Computed values

Q: What does LAK on r2SCAN geometries give for an O atom (bonded to 1 In, 2 Ga and 1 Zn; 3.70 Å from the defect) at an O vacancy (charge +2; the missing O was bonded to 2 In and 2 Zn; nearest metals Zn at 2.2 Å, In at 2.3 Å, In at 2.4 Å, Zn at 2.5 Å and Zn at 3.4 Å) in non-crystalline InGaZnO4 (remark: such values missed their lab check; a learned potential made the glass)?
A: The ¹⁷O quadrupole coupling constant (C_Q) is 2.95 MHz.

Q: What does LAK on r2SCAN geometries give for an O atom (bonded to 2 In and 2 Zn; 3.28 Å from the defect) at an O vacancy (charge 0; the missing O was bonded to 1 In and 3 Zn; nearest metals Zn at 1.8 Å, Zn at 1.8 Å, Zn at 1.8 Å, In at 2.2 Å and Zn at 3.1 Å) in amorphous In-Zn oxide (In:Zn = 1:3) (remark: such values missed their lab check; a learned potential made the glass; includes a lasting rearrangement of the glass)?
A: The ¹⁷O quadrupole coupling constant (C_Q) is 1.63 MHz.

Q: What does HSE06 on r2SCAN geometries give for an O atom (bonded to 3 Ga; 3.35 Å from the defect) at an O vacancy (charge +2; the missing O was bonded to 1 Ga and 2 Zn; nearest metals Ga at 2.3 Å, Zn at 2.9 Å, Ga at 2.9 Å, Zn at 2.9 Å and Ga at 3.3 Å) in amorphous Ga-Zn-O with Ga:Zn = 5:1 (remark: such values missed their lab check; a learned potential made the glass)?
A: The ¹⁷O quadrupole coupling constant (C_Q) is 5.88 MHz.

Task: estimate the r2SCAN meta-GGA result for an O atom (bonded to 2 Ga and 1 Zn; 2.78 Å from the defect) at interstitial H (charge -1; as H on metal; nearest metals Zn at 1.7 Å, Zn at 1.8 Å, Zn at 1.9 Å, Ga at 3.1 Å and Ga at 3.5 Å) in amorphous Ga-Zn oxide (Ga:Zn = 2:1) (remark: such values missed their lab check; a learned potential made the glass; usually not the lowest form at this charge; includes a lasting rearrangement of the glass).
Answer: ¹⁷O quadrupole coupling constant (C_Q) 5.71 MHz and asymmetry η_Q of the quadrupole coupling tensor 0.16

Q: What does HSE06 on r2SCAN geometries give for an O atom (bonded to 4 In; 2.66 Å from the defect) at interstitial H (charge -1; as H on metal; nearest metals In at 1.9 Å, In at 1.9 Å, In at 2.4 Å, Zn at 2.7 Å and In at 3.0 Å) in a-InGaZnO (In:Ga:Zn = 10:1:1) (remark: such values missed their lab check; a learned potential made the glass; usually not the lowest form at this charge)?
A: The ¹⁷O quadrupole coupling constant (C_Q) is -2.34 MHz.

Task: estimate the r2SCAN meta-GGA result for an O atom (bonded to 2 Ga and 1 Zn; 2.52 Å from the defect) at an O vacancy holding one H (charge +1; as H on metal; the missing O was bonded to 1 In, 1 Ga and 2 Zn; nearest metals Ga at 1.9 Å, Zn at 2.0 Å, In at 2.5 Å, Zn at 2.6 Å and Zn at 3.3 Å) in amorphous In-Ga-Zn oxide (In:Ga:Zn = 1:1:4) (remark: such values missed their lab check; a learned potential made the glass).
Answer: ¹⁷O quadrupole coupling constant (C_Q) 4.39 MHz and asymmetry η_Q of the quadrupole coupling tensor 0.22

Task: estimate the HSE06 on r2SCAN geometries result for an O atom (bonded to 4 Zn; 2.62 Å from the defect) at interstitial H (charge -1; as H on metal; nearest metals Zn at 1.7 Å, In at 1.9 Å, Zn at 2.5 Å, Zn at 3.2 Å and In at 3.3 Å) in amorphous In-Zn-O with In:Zn = 1:1 (remark: such values missed their lab check; a learned potential made the glass; usually not the lowest form at this charge).
Answer: ¹⁷O quadrupole coupling constant (C_Q) 1.96 MHz

Q: What does r2SCAN meta-GGA give for an O atom (bonded to 3 In; to 4 In without the defect; 2.72 Å from the defect) at an O vacancy (charge +2; the missing O was bonded to 3 In and 1 Zn; nearest metals In at 2.3 Å, In at 2.7 Å, Zn at 2.7 Å, In at 2.8 Å and In at 3.4 Å) in a-InGaZnO (In:Ga:Zn = 5:1:3) (remark: such values missed their lab check; a learned potential made the glass; includes a lasting rearrangement of the glass)?
A: The ¹⁷O quadrupole coupling constant (C_Q) is 4.14 MHz and the asymmetry η_Q of the quadrupole coupling tensor is 0.65.

Task: estimate the r2SCAN meta-GGA result for an O atom (bonded to 2 Ga and 1 Zn; 3.02 Å from the defect) at an O vacancy holding two H (charge +2; as one H on metal and a hydroxyl; the missing O was bonded to 2 Ga and 1 Zn; nearest metals Ga at 1.9 Å, Ga at 2.0 Å, Zn at 2.9 Å, Ga at 3.3 Å and Ga at 3.3 Å) in a-InGaZnO (In:Ga:Zn = 1:3:2) (remark: such values missed their lab check; a learned potential made the glass).
Answer: ¹⁷O quadrupole coupling constant (C_Q) 5.34 MHz and asymmetry η_Q of the quadrupole coupling tensor 0.68

Q: What does r2SCAN with semicore states give for an O atom (bonded to 4 In at 2.11 to 2.50 Å) in a-InGaZnO (In:Ga:Zn = 1:2:1) (sample 4, generated by quenching, no defect introduced) (remark: such values missed their lab check; a learned potential made the glass)?
A: The ¹⁷O quadrupole coupling constant (C_Q) is 2.25 MHz.

Q: What does r2SCAN meta-GGA give for an O atom (bonded to 1 In and 4 Zn; to 1 In and 3 Zn without the defect; 3.11 Å from the defect) at interstitial H (charge -1; as a hydroxyl; nearest metals Zn at 2.2 Å, In at 2.5 Å, In at 2.7 Å, Ga at 3.3 Å and Ga at 3.3 Å) in a-InGaZnO (In:Ga:Zn = 3:1:2) (remark: such values missed their lab check; a learned potential made the glass; the structure isn't a minimum in HSE06; it may ionize in a larger cell; metals trap two of the electrons, and in HSE06 such forms are almost never as stable as charge +1; includes a lasting rearrangement of the glass)?
A: The ¹⁷O quadrupole coupling constant (C_Q) is 0.88 MHz and the asymmetry η_Q of the quadrupole coupling tensor is 0.14.

Q: What does r2SCAN meta-GGA give for an O atom (bonded to 1 Ga and 2 Zn at 1.82 to 1.95 Å) in a-InGaZnO (In:Ga:Zn = 5:1:6) (sample 3, generated by quenching, no defect introduced) (remark: such values missed their lab check; a learned potential made the glass)?
A: The ¹⁷O quadrupole coupling constant (C_Q) is 3.48 MHz and the asymmetry η_Q of the quadrupole coupling tensor is 0.67.

Q: What does r2SCAN meta-GGA give for an O atom (bonded to 1 In, 2 Ga and 1 Zn at 1.96 to 2.28 Å) in a-InGaZnO (In:Ga:Zn = 2:1:3) (sample 1, generated by quenching, no defect introduced) (remark: such values missed their lab check; a learned potential made the glass)?
A: The ¹⁷O quadrupole coupling constant (C_Q) is 2.01 MHz and the asymmetry η_Q of the quadrupole coupling tensor is 0.86.

Q: What does r2SCAN with semicore states give for an O atom (bonded to 1 In and 2 Ga at 1.80 to 2.27 Å) in amorphous In-Ga-Zn oxide (In:Ga:Zn = 2:1:1) (defect-free, quenched sample 5) (remark: such values missed their lab check; a learned potential made the glass; the sign means little, as η is near 1)?
A: The ¹⁷O quadrupole coupling constant (C_Q) is 3.63 MHz.

Task: estimate the r2SCAN with semicore states result for an O atom (bonded to 3 In and 1 Zn at 1.96 to 2.20 Å) in a-InGaZnO (In:Ga:Zn = 4:1:1) (sample 4, generated by quenching, no defect introduced) (remark: such values missed their lab check; a learned potential made the glass).
Answer: ¹⁷O quadrupole coupling constant (C_Q) -1.66 MHz

Q: What does r2SCAN meta-GGA give for an O atom (bonded to 1 Ga and 3 Zn; 3.92 Å from the defect) at an O vacancy holding two H (charge +2; as one H on metal and a hydroxyl; the missing O was bonded to 1 In, 1 Ga and 2 Zn; nearest metals In at 2.0 Å, Zn at 2.2 Å, Zn at 2.4 Å, Ga at 2.6 Å and Zn at 3.5 Å) in amorphous In-Ga-Zn oxide (In:Ga:Zn = 1:1:2) (remark: such values missed their lab check; a learned potential made the glass; includes a lasting rearrangement of the glass)?
A: The ¹⁷O quadrupole coupling constant (C_Q) is -2.99 MHz and the asymmetry η_Q of the quadrupole coupling tensor is 0.35.

Q: What does r2SCAN meta-GGA give for an O atom (bonded to 2 In and 2 Zn; 2.72 Å from the defect) at an O vacancy holding two H (charge +2; as one H on metal and a hydroxyl; the missing O was bonded to 3 In and 1 Zn; nearest metals In at 2.0 Å, Zn at 2.1 Å, In at 2.3 Å, In at 2.7 Å and Ga at 3.1 Å) in a-InGaZnO (In:Ga:Zn = 4:2:3) (remark: such values missed their lab check; a learned potential made the glass)?
A: The ¹⁷O quadrupole coupling constant (C_Q) is 2.70 MHz and the asymmetry η_Q of the quadrupole coupling tensor is 0.32.

Q: What does HSE06 on r2SCAN geometries give for an O atom (bonded to 3 In and 1 Ga; to 2 In and 1 Ga without the defect; 2.98 Å from the defect) at an O vacancy holding two H (charge 0; as two H on metals; the missing O was bonded to 1 In and 2 Ga; nearest metals Ga at 1.9 Å, Ga at 2.0 Å, In at 2.2 Å, In at 3.2 Å and Ga at 3.2 Å) in amorphous In-Ga-O with In:Ga = 1:1 (remark: such values missed their lab check; a learned potential made the glass)?
A: The ¹⁷O quadrupole coupling constant (C_Q) is 2.35 MHz.

Q: What does r2SCAN meta-GGA give for an O atom (bonded to 1 Ga and 2 Zn at 1.82 to 1.94 Å) in a-InGaZnO (In:Ga:Zn = 1:3:6) (sample 4, generated by quenching, no defect introduced) (remark: such values missed their lab check; a learned potential made the glass)?
A: The ¹⁷O quadrupole coupling constant (C_Q) is 4.67 MHz and the asymmetry η_Q of the quadrupole coupling tensor is 0.28.

Q: What does HSE06 on r2SCAN geometries give for an O atom (bonded to 4 In; 3.38 Å from the defect) at an O vacancy (charge 0; the missing O was bonded to 3 In; nearest metals In at 1.7 Å, In at 2.1 Å, In at 2.3 Å, In at 3.3 Å and In at 4.0 Å) in non-crystalline In2O3 (remark: such values missed their lab check; a learned potential made the glass; the structure isn't a minimum in HSE06; it may ionize in a larger cell)?
A: The ¹⁷O quadrupole coupling constant (C_Q) is 2.57 MHz.

Q: What does HSE06 on r2SCAN geometries give for an O atom (bonded to 2 In and 1 Zn; 3.42 Å from the defect) at interstitial H (charge -1; as H on metal; nearest metals In at 1.9 Å, In at 2.1 Å, In at 2.9 Å, In at 3.2 Å and In at 3.7 Å) in a-InGaZnO (In:Ga:Zn = 3:1:1) (remark: such values missed their lab check; a learned potential made the glass; usually not the lowest form at this charge; includes a lasting rearrangement of the glass)?
A: The ¹⁷O quadrupole coupling constant (C_Q) is -5.12 MHz.